r2SCAN run on InPbSb2 [R-3m] finished: ΔHf = 0.0 eV per atom
SOGGA run on orthorhombic In5Sn [Cmmm, no. 65] finished: ΔHf = 0.0 eV per atom
PBEsol run on hexagonal Ge3C [P6_3mc, no. 186] finished: ΔHf = 0.6 eV per atom
r2SCAN run on orthorhombic Y3NbO7 [Cmcm, no. 63] finished: ΔHf = -3.6 eV per atom